## RbC in Pnma, neutral $\mathrm{H_{i}}$ defect, 32-atom cell, Rb-rich
PET-OMat-S+D3(BJ) (machine-learned potential) results
defect formation energy: 0.02 eV

## Ti$_2$TaRu$_6$Al$_3$ in P-3m1, neutral $\mathrm{V_{Al}}$ defect (site 1 of 2), 36-atom cell, from the pure elements
HSE06 results
remark: doubtful: it includes the strain energy of another functional's geometry
defect formation energy: 5.94 eV

## MgSc$_2$CSb in P4/mmm, neutral $\mathrm{C_{i}}$ defect, 30-atom cell, from the pure elements
PBEsol results
defect formation energy: 1.11 eV

## AuInSb in F-43m, neutral Sb-on-Au antisite, 48-atom cell, from the pure elements
HSE06 results
remark: doubtful: it includes the strain energy of another functional's geometry
defect formation energy: 0.89 eV

## RhAu$_2$Zn$_3$ in P4/mmm, neutral $\mathrm{V_{Zn}}$ defect (14-fold site), 24-atom cell, from the pure elements
PET-OMAD-S (machine-learned potential) results
defect formation energy: 0.86 eV

## Pd$_3$AgSe$_6$ in R3, neutral $\mathrm{Ag_{Pd}}$ defect (site 1 of 3), 40-atom cell, from the pure elements
r2SCAN-L results
remark: doubtful: it includes the strain energy of another functional's geometry
defect formation energy: 1.06 eV

## PdSe$_6$Br$_2$ in P-1, neutral $\mathrm{V_{Se}}$ defect (site 3 of 3), 27-atom cell, from the pure elements
r2SCAN+D3(BJ)-ATM results
defect formation energy: 0.76 eV

## Mg$_3$GaSn$_4$ in Pmmm, neutral $\mathrm{H_{i}}$ defect, 32-atom cell, from the pure elements
PBEsol results
defect formation energy: 0.57 eV

## Pd5HgAs in P4/mmm, neutral Hg-on-Pd antisite (11-fold site), 28-atom cell, from the pure elements
optB88-vdW results
remark: doubtful: it includes the strain energy of another functional's geometry
defect formation energy: 1.08 eV

## Ga$_5$BAs$_6$ in Cm, neutral $\mathrm{Li_{i}}$ defect, 72-atom cell, from the pure elements
AM05 results
remark: doubtful: it includes the strain energy of another functional's geometry
defect formation energy: 0.24 eV

## Hf$_2$RuSi$_2$ in C2/m, neutral $\mathrm{V_{Ru}}$ defect, 30-atom cell, from the pure elements
SOGGA results
remark: doubtful: it includes the strain energy of another functional's geometry
defect formation energy: 2.47 eV

## Sc$_3$N$_2$ in P-3m1, neutral $\mathrm{H_{i}}$ defect, 35-atom cell, Sc-rich
optB88-vdW results
remark: doubtful: it includes the strain energy of another functional's geometry
defect formation energy: -0.85 eV

## YCu$_6$O$_8$ in Fm-3m, neutral $\mathrm{V_{Y}}$ defect, 60-atom cell, from the pure elements
r2SCAN+D3(BJ)-ATM results
remark: doubtful: it includes the strain energy of another functional's geometry
defect formation energy: 12.50 eV

## Ga$_2$SSe$_2$ in Cc, neutral $\mathrm{V_{S}}$ defect, 30-atom cell, from the pure elements
r²SCAN results
defect formation energy: 1.77 eV

## Ba$_6$RhSb$_2$ in P31m, neutral $\mathrm{V_{Ba}}$ defect (12-fold site), 27-atom cell, from the pure elements
rev-vdW-DF2 results
remark: doubtful: it includes the strain energy of another functional's geometry
defect formation energy: 0.53 eV

## Ti$_5$TaAl$_6$ in Cmmm, neutral $\mathrm{V_{Ti}}$ defect (next to 8 Al, 1 Ta and 3 Ti), 36-atom cell, from the pure elements
HSE06 results
remark: doubtful: it includes the strain energy of another functional's geometry
defect formation energy: 2.41 eV

## ordered Hg$_{0.125}$Zn$_{0.875}$S$_{0.75}$Se$_{0.25}$ in P3m1, neutral $\mathrm{V_{Zn}}$ defect (site 6 of 7), 48-atom cell, from the pure elements
r²SCAN results
defect formation energy: 3.87 eV

## LaAgGeTe3 in P21/m, neutral Ge-on-Te antisite (next to 1 Ag, 2 Ge and 3 La), 24-atom cell, from the pure elements
optB88-vdW results
remark: doubtful: it includes the strain energy of another functional's geometry
defect formation energy: 2.30 eV

## MoIr$_2$Co in I4/mmm, neutral $\mathrm{Co_{Mo}}$ defect, 32-atom cell, from the pure elements
r²SCAN results
defect formation energy: 1.24 eV

## Mo$_8$Ga$_{40}$Ge in R-3, neutral $\mathrm{V_{Ga}}$ defect (site 1 of 8), 49-atom cell, from the pure elements
MACE-MPA-0 (machine-learned potential) results
defect formation energy: 0.80 eV

## V$_4$CP$_2$N in P-3m1, neutral $\mathrm{v_{N}}$ defect, 32-atom cell, from the pure elements
r2SCAN+rVV10 results
defect formation energy: 1.77 eV

## Ga$_3$AsSb$_2$ in Pmm2, neutral $\mathrm{Li_{i}}$ defect, 24-atom cell, from the pure elements
HSE06 results
remark: doubtful: it includes the strain energy of another functional's geometry
defect formation energy: 0.22 eV

## Sc3Ni7P4 in C2/m, neutral Ni vacancy (site 4 of 4), 28-atom cell, from the pure elements
r²SCAN results
defect formation energy: 1.26 eV

## Sn$_2$Si$_6$C$_7$Ge in R3m, neutral $\mathrm{Ge_{C}}$ defect (site 7 of 7), 48-atom cell, from the pure elements
PBEsol results
defect formation energy: 1.39 eV